Computed values

Task: estimate the r2SCAN molecular dynamics result for one impact of a neutral 25 eV Ar atom on hydroxylated monoclinic HfO2(-111), with 2.3 terminal OH and 2.3 bridging OH per nm², after adding 3.1 HF per nm² (incidence along the surface normal, lateral distance 0.31 Å to the Hf atom 2.1 Å below the top and 1.68 Å to the O atom 1.6 Å below the top, slab temperature 0 K) (remark: one trajectory, not a mean).
Answer: max. recoil energy (target Hf atoms) 9.67 eV, max. recoil energy (target H atoms) 0.12 eV and max. recoil energy (target F atoms) 0.08 eV